1. Sn substituting for Si in atomic plane 2 of the interface between amorphous Ti0.50(Si,Ge)0.50 and Si0.5Ge0.5 (site 1, coordinated by 1 Ge and 3 Si, sample 13): HSE06 + spin-orbit coupling segregation energy E_seg from the bulk 0.106 eV, electron SBH shift -0.005 eV
2. substitutional As on Si site 8 (5 Ti, 2 Ge and 2 Si neighbors) in the amorphous Ti0.50(Si,Ge)0.50 contact layer on Si0.5Ge0.5 (sample 15): r²SCAN (VASP, relaxed) segregation energy E_seg from the bulk -0.632 eV, electron SBH shift -0.081 eV, volume expansion caused by the dopant 3.40 Å3
3. Sb substituting for Si in atomic plane 4 of the interface between amorphous Ti0.33(Si,Ge)0.67 and Si0.5Ge0.5 (site 1, coordinated by 1 Ge and 3 Si, sample 4): r²SCAN (VASP, unrelaxed) segregation energy E_seg from the bulk -0.2 eV, electron SBH shift -0.610 eV
4. antimony impurity occupying silicon site 4 in plane 2, surrounded by 4 Si, at an amorphous Pt0.50Si0.50 contact on silicon (sample 1): PET-MAD (a learned potential, unrelaxed) segregation energy E_seg from the bulk -0.312 eV
5. As for Si in plane 5 (site 3, with 4 Si as neighbours) at a contact of amorphous Ti0.50Si0.50 on Si, wide sample 2: r²SCAN (VASP, relaxed, k points: 4) segregation energy E_seg from the bulk -0.142 eV, electron SBH shift -0.306 eV, volume expansion caused by the dopant -0.0323 Å3
6. Se_i in the a-Ti0.50(Si,Ge)0.50 layer of a contact to Si0.5Ge0.5 (site 1, coordination 1 Ti + 3 Ge + 3 Si, sample 19): r²SCAN (VASP, relaxed) segregation energy E_seg from the bulk -2.08 eV, electron SBH shift 2.51e-05 eV, volume expansion caused by the dopant 12.6 Å3
7. Se for Si in plane 1 (site 3, with 4 Ti and 2 Si as neighbours) at a contact of amorphous Ti0.50Si0.50 on Si, sample 14: PET-MAD (a learned potential, unrelaxed) segregation energy E_seg from the bulk -1.45 eV
8. gallium impurity occupying silicon site 1 in plane 3, surrounded by 4 Si, at an amorphous Co0.50Si0.50 contact on silicon (sample 3): r²SCAN (our DFT code, unrelaxed, k points: 4) segregation energy E_seg from the bulk -0.272 eV, electron SBH shift 0.390 eV
9. amorphous Ti0.50Ge0.50 contact on Ge (sample 1) with Se in place of the Ge atom at site 2 in the film (adjacent to 3 Ti and 2 Ge): PET-MAD (a learned potential, unrelaxed) segregation energy E_seg from the bulk -2.76 eV
10. gallium impurity occupying silicon site 4 in plane 3, surrounded by 4 Si, at an amorphous Ti0.50Si0.50 contact on silicon (sample 14): HSE06 (our DFT code, unrelaxed) segregation energy E_seg from the bulk -1.03 eV, electron SBH shift 0.416 eV
11. In_Ge in the amorphous layer of the a-Ti0.50(Si,Ge)0.50/Si0.5Ge0.5 contact (sample 13, site 1, neighbors: 5 Ti + 1 Ge): PET-MAD (a learned potential, unrelaxed) segregation energy E_seg from the bulk 0.0863 eV
12. P for Ge in the film (site 6, with 3 Ti, 1 Ge and 2 Si as neighbours) at a contact of amorphous Ti0.33(Si,Ge)0.67 on Si0.5Ge0.5, sample 3: r²SCAN (VASP, relaxed) segregation energy E_seg from the bulk -1.07 eV, electron SBH shift -0.0399 eV, volume expansion caused by the dopant -0.830 Å3
13. phosphorus impurity occupying silicon site 1 in plane 1, surrounded by 4 Si, at an amorphous Zr0.50Si0.50 contact on silicon (sample 3): PET-MAD (a learned potential, unrelaxed) segregation energy E_seg from the bulk -0.264 eV
14. Al replacing Ge at site 6 of an amorphous Ti0.50(Si,Ge)0.50 film in contact with Si0.5Ge0.5 (sample 11, coordination: 1 Ti, 4 Ge, 1 Si): PET-MAD (a learned potential, unrelaxed) segregation energy E_seg from the bulk -0.24 eV
15. interstitial B in the amorphous film of an a-Ti0.50(Si,Ge)0.50/Si0.5Ge0.5 contact (site 1, coordinated by 1 Ti, sample 13): PET-MAD (a learned potential, unrelaxed) segregation energy E_seg from the bulk 1.25 eV
16. Ga-doped a-Ti0.33(Si,Ge)0.67/Si0.5Ge0.5 contact (sample 4, dopant on Ge site 4 in plane 1, next to 2 Ti, 1 Ge and 2 Si): HSE06 + spin-orbit coupling segregation energy E_seg from the bulk -0.539 eV, electron SBH shift 0.117 eV
17. Sb for Si in plane 2 (site 4, with 3 Ti and 3 Si as neighbours) at a contact of amorphous Ti0.50Si0.50 on Si, sample 16: PET-MAD (a learned potential, unrelaxed) segregation energy E_seg from the bulk -0.956 eV
18. S for Ge in plane 3 (site 5, with 1 Ge and 3 Si as neighbours) at a contact of amorphous Ti0.50(Si,Ge)0.50 on Si0.5Ge0.5, wide sample 2: PET-MAD (a learned potential, unrelaxed) segregation energy E_seg from the bulk -0.29 eV
19. amorphous Ti0.33Si0.67 contact on Si (sample 1) with S in place of the Si atom at site 12 in the film (adjacent to 4 Ti and 4 Si): HSE06 + spin-orbit coupling segregation energy E_seg from the bulk -1.97 eV, electron SBH shift -0.0175 eV
20. Se for Si in plane 2 (site 1, with 4 Si as neighbours) at a contact of amorphous Co0.50Si0.50 on Si, sample 2: r²SCAN (VASP, relaxed) segregation energy E_seg from the bulk -1.47 eV, electron SBH shift -0.594 eV, volume expansion caused by the dopant 3.93 Å3
21. B for Si in plane 4 (site 1, with 4 Si as neighbours) at a contact of amorphous Ti0.50Si0.50 on Si, sample 1: r²SCAN (VASP, relaxed, k points: 4) segregation energy E_seg from the bulk -0.814 eV, electron SBH shift 0.587 eV, volume expansion caused by the dopant -11.7 Å3
22. P_Si at the a-Ni0.50(Si,Ge)0.50/Si0.5Ge0.5 contact (sample 4, plane 2, site 4, neighbors: 1 Ni, 2 Ge, 2 Si): r²SCAN (VASP, relaxed) segregation energy E_seg from the bulk -1.07 eV, electron SBH shift -0.155 eV, volume expansion caused by the dopant 0.0116 Å3
23. phosphorus impurity occupying silicon site 3 in plane 5, surrounded by 4 Si, at an amorphous Co0.50Si0.50 contact on silicon (sample 2): r²SCAN (VASP, relaxed) segregation energy E_seg from the bulk -0.484 eV, electron SBH shift -1.13 eV, volume expansion caused by the dopant -0.686 Å3
24. S for Ge in the film (site 6, with 4 Ti and 3 Ge as neighbours) at a contact of amorphous Ti0.50Ge0.50 on Ge, sample 2: PET-MAD (a learned potential, unrelaxed) segregation energy E_seg from the bulk -2.22 eV